| crystal | space group | system | observed | functional | remark | result |
|---|---|---|---|---|---|---|
| Na2PbGeSe4 | Cm | - | - | r²SCAN+rVV10+SOC | - | mean atomic volume 25 A^3/atom |
| monoclinic SbNTe | P21/c, monoclinic | - | - | DFT (LDA) | doubtful: the result may have an error that comes from the set-up or the analysis | min. optical phonon freq. at Γ (imag. as negative) 11.04 cm⁻¹ |
| trigonal Y2ZrN3 | P-3m1, trigonal | - | - | hybrid DFT (HSE06) | - | formation energy per atom -1.9 eV per atom |
| monoclinic TlAlS2 | C2/c, monoclinic | - | - | DFT (PBEsol) | - | calculated E_g 1.1 eV |
| monoclinic zirconium oxide | - | - | formation enthalpy -261.5 kcal/mol (monoclinic, 298 K) | DFT (LDA) | doubtful: it includes the strain energy of another functional's geometry | formation energy per atom -3.9 eV per atom |
| cubic La7In | Fm-3m, cubic | +1.5% axial strain in the [110] direction | - | DFT (PBEsol) | - | density 7.085 g/cm3; average nearest-neighbor distance 3.546 angstrom; minimum first-shell coordination distance d_min of La 3.546 angstrom; maximum first-shell La–neighbour separation r_max 3.603 angstrom; mean lateral strain ε_lat -0.392 % |
| hexagonal manganese monoxide | P63mc, hexagonal | in the CdO lattice | unstrained MnO (Fm-3m): ordered moment 4.79 μB (for Mn) | SCAN+rVV10 | - | maximum spin magnetic moment on a single atom 4.549 μ_B |
| BaBi2O4 | C2/m | +2.4% biaxial strain in the (100) plane | - | PET-OMAD-S+D3(BJ) (machine-learned potential) | - | mean atomic volume 18 A^3/atom |
| trigonal Ga6N2P3As | P3m1, trigonal | - | - | DFT (r2SCAN) | - | min. optical phonon freq. at Γ (imag. as negative) 46.82 cm⁻¹ |
| monoclinic InGaSb2 | P2/m, monoclinic | - | - | DFT (r2SCAN) | - | electronic DOS in a window of about ±0.2 eV centered on the Fermi energy 0.475 states/eV per atom; mean Fermi speed 8.755 10⁵ m/s |
| orthorhombic RbAuS | Cmcm, orthorhombic | - | - | hybrid DFT (HSE06) | - | calculated minimum vertical band gap 3.065 eV |
| tetragonal SrAl2Te4 | P4/nbm, tetragonal | (110) plane strained biaxially by -3% | - | DFT (PBEsol) | - | min. optical phonon freq. at Γ (imag. as negative) 37.10 cm⁻¹ |
| tetragonal Ba2IrZnN | P4/mmm, tetragonal | [110] axis strained by +2%, remaining dimensions unchanged | - | HISS | without LO-TO splitting | top zone-centre optical mode 807 cm⁻¹ |
| rhombohedral Lu6NbO12 | R-3, rhombohedral | - | - | DFT (PBEsol) | - | c33 295.4 GPa; c44 67.42 GPa; VRH Poisson's ratio 0.316; isotropic aggregate V_P 5.344 km s⁻¹; polycrystalline shear wave velocity 2.771 km s⁻¹; Θ_D (elastic) 397.2 K |
| tetragonal rubidium zinc chloride | I4/mmm, tetragonal | - | - | hybrid DFT (HSE06) | without LO-TO splitting | top zone-centre optical mode 214 cm⁻¹ |
| orthorhombic HfNiCuAl | Imm2, orthorhombic | - | - | N12 | - | electronic DOS in a window of about ±0.4 eV centered on the Fermi energy 0.432 states/eV per atom |